DFT results

in-plane Ge diffusion at the Cu(111)/TiN(111) coincidence interface (N-terminated TiN), matched at 4:3 surface cells, rotated by 30°, TiN strained by -2.4% and -2.4% by DFT-r2SCAN (remark: this method missed its lab check; an idealized interface) => energy of the substitutional Ge above the most stable state of Ge there 0.00 eV, energy of the pair of substitutional Ge and a vacancy on Cu sites above the most stable state of Ge there 0.03 eV